Q: What does hybrid DFT (HSE06) give for NaCu2CoF6 [P1]?
A: The calculated lowest direct bandgap is 0.29 eV.

Q: What does r2SCAN+rVV10 give for trigonal AcLi2KSb2 [P-3m1]?
A: The magnitude of the Li quadrupole coupling constant is 0.238 MHz, the maximum lithium nuclear quadrupole resonance (NQR) frequency is 0.119 MHz, the EFG tensor eigenvalue Vzz for Ac is -0.10 ×10²¹ V/m², the asymmetry parameter of the electric field gradient at Ac is 0.00, the EFG tensor eigenvalue Vzz for Sb is 2.49 ×10²¹ V/m² and the asymmetry parameter of the electric field gradient at Sb is 0.00.

Q: What does r2SCAN+rVV10 give for triclinic C14H13BrO4 [P-1]?
A: The 2p orbital population per C atom (occupied states) is 2.7, the barycentre of the filled part of the C 2p band referenced to the valence band edge Ev is -5.10 eV, the 1s orbital population per H atom (occupied states) is 0.7, the barycentre of the filled part of the H 1s band referenced to the valence band edge Ev is -5.83 eV, the 2p orbital population per O atom (occupied states) is 4.4 and the barycentre of the filled part of the O 2p band referenced to the valence band edge Ev is -4.27 eV.

Q: What does DFT (r2SCAN) give for Na3O(OH) [Ima2]?
A: The VB1–VB2 splitting is 0.00 eV.

Experiment gives Fe2TiO5 (pseudobrookite, Cmcm) a density of 4.39 g/cm³ (mineral specific gravity).
Task: estimate the r2SCAN+U result for triclinic ferric titanate [P1].
Answer: energy above hull (E_hull) 25 meV atom⁻¹ and crystallographic density Dx 4.34 g/cc

Q: What does DFT (r2SCAN) give for Ti4VBi2 [I4/mcm]?
A: The interband contribution to ε2 at 3 eV is 17 and the interband contribution to ε2 at 5 eV is 8.8.

Task: estimate the DFT (r2SCAN) result for trigonal Sr6N3Cl2F [P-3m1].
Answer: mn* parallel to the (001) plane 0.47 m0 and electron effective mass me* along the c direction 0.77 m0

Q: What does DFT (r2SCAN) give for orthorhombic Y3O2F5 [Pnma]?
A: The conduction-band effective mass is 0.85 m0.

Q: What does DFT (r2SCAN) give for LaY2Mg [P4mm]?
A: The largest sphere-integrated spin magnetisation is 0.18 μ_B.

Q: What does r2SCAN+rVV10 give for monoclinic CrMgKTe3 [P21/m]?
A: The chromium site moment is 3.26 μ_B.

Task: estimate the r2SCAN+rVV10 result for monoclinic Sn2Tl2S5 [C2/c].
Answer: elastic stiffness C46 1.8 GPa

Q: What does DFT (r2SCAN) give for Gd2VO4(AsO4) [I-4m2]?
A: The valence-band hole effective mass within the ab plane is 3.3 m0 and the hole mass parallel to the c-axis is 7.7 m0.

Q: What does DFT (r2SCAN) give for monoclinic AlInHf4 [C2/m]?
A: The compression modulus is 112 GPa.

Task: estimate the DFT (r2SCAN) result for TaNbMoFe [F-43m].
Answer: formation enthalpy -0.04 eV per atom

Q: What does DFT (r2SCAN) give for trigonal NiTlIO6 [P312]?
A: The EFG tensor eigenvalue Vzz for O is 14.3 ×10²¹ V/m², the asymmetry parameter of the electric field gradient at O is 0.76, the magnitude of the O quadrupole coupling constant is 8.85 MHz and the maximum oxygen nuclear quadrupole resonance (NQR) frequency is 2.44 MHz.

Task: estimate the hybrid DFT (HSE06) result for orthorhombic RuCoP [Pnma].
Answer: calculated energy band gap 0.00 eV